{"compound": "Zr0.619W0.381S2", "space_group": "P-3m1", "system": "random alloy", "method": "r²SCAN+rVV10", "formation enthalpy [eV per atom]": -1.30}
{"compound": "AgBi2O3F", "space_group": "P21/m", "method": "r²SCAN+rVV10", "formation enthalpy [eV per atom]": -1.33}
{"compound": "Ti5Si2.25Ga0.75", "space_group": "P63/mcm", "system": "random alloy", "method": "r2SCAN", "formation enthalpy [eV per atom]": -0.72}
{"compound": "SrCo0.5Mo0.5O3", "space_group": "Pm-3m, No. 221", "system": "random-alloy phase", "method": "r²SCAN+U", "formation enthalpy [eV per atom]": -2.43}
{"compound": "IrP0.75As2.25", "space_group": "Im-3, No. 204", "system": "random-alloy phase", "method": "r2SCAN", "formation enthalpy [eV per atom]": -0.54}
{"compound": "Ti0.25V0.75O2", "space_group": "C2/m, No. 12", "system": "random-alloy phase", "method": "r²SCAN+U", "formation enthalpy [eV per atom]": -2.66}
{"compound": "ZrMn0.75V0.25P", "space_group": "Pnma, No. 62", "system": "random-alloy phase", "method": "r2SCAN", "formation enthalpy [eV per atom]": -1.11}
{"compound": "Ir0.25Pd0.75F4", "space_group": "Fdd2, No. 43", "system": "random-alloy phase", "method": "r2SCAN", "formation enthalpy [eV per atom]": -1.43}
{"compound": "Be2CaAs2", "space_group": "P-3m1, No. 164", "method": "r2SCAN", "formation enthalpy [eV per atom]": -0.76}
{"compound": "La3As2", "space_group": "R-3m, No. 166", "method": "r²SCAN+rVV10", "formation enthalpy [eV per atom]": -1.41}
{"compound": "beta-NiB4O7", "method": "r²SCAN+U", "formation enthalpy [eV per atom]": -2.41}
{"compound": "NbCuO3F", "space_group": "P-1, No. 2", "method": "r2SCAN", "formation enthalpy [eV per atom]": -2.29}